Computed values

We ran PBEsol on HfMoO5 [Amm2, No. 38] (under 2 GPa) and found that its atomic volume is 13.8 Å³/atom.